First-principles data

formula; theory; efficiency of one zone of a flat lens at a wavelength of 532 nm [%]
tetragonal SrBi2Ta2O9; Meep, on r2SCAN with the gap of HSE06; 46.3